HgI2, Cd_Hg in a sheet, 1 in every 8 substituted by r²SCAN → ionization energy 6.74 eV
Al2GaP2Sb(100) slab in I-4m2, tetragonal, slab thickness = 4.0 Å by r²SCAN → mean distance to the nearest neighbour 2.338 Å, distance between the film's outermost nuclei 5.468 Å, shortest distance between two atoms 2.270 Å
Ga2CuAgTe3Se in P1, triclinic by HSE06 → mean distance from Se to its 4 nearest neighbours 2.513 Å
Al3Cu3Ni2(10-10) slab in P-62m, hexagonal, slab thickness = 11.2 Å by r²SCAN → work function 4.65 eV